[GGA-PBEsol] interstitial C at the coincidence interface of B20 CoSi(001) with TiN(001), one solute per 0.77 nm² of interface, lattice-matched at 4:9 surface cells with a 0° twist, mismatch strain of -2.4% and -2.4% taken up by TiN (remark: not checked against measurements; an idealized interface, with no sites tried inside the TiN; the interface was relaxed in a higher electronic state): interstitial segregation energy from bulk CoSi at the lowest-energy segregation site (negative if exothermic) = -3.10 eV